First-principles data

r2SCAN, harmonic gives MnZr2Se4 (C2/m) a r2SCAN-calculated lowest optical vibrational frequency at Γ (minus sign for imaginary modes) of 90 cm⁻¹, a highest zone-centre mode frequency from r²SCAN, neglecting LO–TO splitting of 256 cm⁻¹, a lowest wavenumber of the cell-doubling phonons calculated with r2SCAN (negative if imaginary) of 13 cm⁻¹, a r²SCAN minimum phonon frequency (negative if imaginary, otherwise set to 0) of 0 cm⁻¹, a highest phonon frequency calculated with r2SCAN of 265 cm⁻¹ and a phonon DOS centroid (r2SCAN) of 149 cm⁻¹.
r2SCAN, harmonic gives Ta5Ga2Sn (Fmmm) a r2SCAN-calculated lowest optical vibrational frequency at Γ (minus sign for imaginary modes) of -23 cm⁻¹, a highest zone-centre mode frequency from r²SCAN, neglecting LO–TO splitting of 282 cm⁻¹, a lowest wavenumber of the cell-doubling phonons calculated with r2SCAN (negative if imaginary) of -15 cm⁻¹, a r²SCAN minimum phonon frequency (negative if imaginary, otherwise set to 0) of -23 cm⁻¹ and a highest phonon frequency calculated with r2SCAN of 282 cm⁻¹.
r2SCAN, harmonic gives GaSiO3 (#162) a r2SCAN-calculated lowest optical vibrational frequency at Γ (minus sign for imaginary modes) of 190 cm⁻¹, a highest zone-centre mode frequency from r²SCAN, neglecting LO–TO splitting of 828 cm⁻¹, a lowest wavenumber of the cell-doubling phonons calculated with r2SCAN (negative if imaginary) of 56 cm⁻¹, a r²SCAN minimum phonon frequency (negative if imaginary, otherwise set to 0) of 0 cm⁻¹, a highest phonon frequency calculated with r2SCAN of 943 cm⁻¹ and a phonon DOS centroid (r2SCAN) of 489 cm⁻¹.
r2SCAN, harmonic predicts that rock-salt TiC (#225) (element: Ti) has a r2SCAN-calculated lowest optical vibrational frequency at Γ (minus sign for imaginary modes) of 511 cm⁻¹, a highest zone-centre mode frequency from r²SCAN, neglecting LO–TO splitting of 511 cm⁻¹, a lowest wavenumber of the cell-doubling phonons calculated with r2SCAN (negative if imaginary) of 255 cm⁻¹, a r²SCAN minimum phonon frequency (negative if imaginary, otherwise set to 0) of 0 cm⁻¹, a highest phonon frequency calculated with r2SCAN of 743 cm⁻¹ and a phonon DOS centroid (r2SCAN) of 450 cm⁻¹.